Task: estimate the DFT-HSE06 result for Ga2 Lu1 Pt2 Sr1 (#164).
Answer: E_form -1.1 eV per atom

Task: estimate the DFT-r2SCAN result for Al1 Au1 Se2 (#122).
Answer: E_form -0.6 eV per atom

Task: estimate the BEEF-vdW result for LaZnSi3 (I-4m2).
Answer: E_form -0.2 eV per atom

Task: estimate the r2SCAN+rVV10 result for Ag1 Ga1 Pd2 (#123) (remark: doubtful: it includes the strain energy of another functional's geometry).
Answer: E_form -0.5 eV per atom

Task: estimate the DFT-HSE06 result for Ba1 Pt1 Te1 (#194) (remark: doubtful: it includes the strain energy of another functional's geometry).
Answer: E_form -1.4 eV per atom

Task: estimate the DFT-HSE06 result for SrNbP2O8 (C2/m).
Answer: E_form -2.6 eV per atom

Q: What does DFT-r2SCAN give for Ir3 La4 Ni1 (#6)?
A: The E_form is -0.6 eV per atom.

Task: estimate the DFT-r2SCAN result for C4 Ta1 V1 W2 (#166).
Answer: E_form -0.2 eV per atom

Q: What does DFT-PBEsol give for Ba1 Ca1 Cu1 Ge1 (#160)?
A: The E_form is -0.4 eV per atom.

Task: estimate the DFT-PBEsol result for Bi1 Co1 Zr1 (#216).
Answer: E_form -0.5 eV per atom

Task: estimate the DFT-HSE06 result for Ca1 Ga1 Si1 Zn2 (#119).
Answer: E_form -0.2 eV per atom

Task: estimate the SCAN+rVV10 result for C1 Ta1 Ti1 (#59) (remark: doubtful: it includes the strain energy of another functional's geometry).
Answer: E_form -0.6 eV per atom

Q: What does vdW-DF-cx give for Au5 V1 (#10) (remark: doubtful: it includes the strain energy of another functional's geometry)?
A: The E_form is 0.0 eV per atom.

Task: estimate the DFT-r2SCAN result for Au1 Rb1 S2 (#127).
Answer: E_form -0.7 eV per atom

Task: estimate the OFR2 result for Al2 Se2 Te1 (#109).
Answer: E_form -0.8 eV per atom

Task: estimate the AM05 result for Ir3Pb2Al (P4/mmm) (remark: doubtful: it includes the strain energy of another functional's geometry).
Answer: E_form 0.1 eV per atom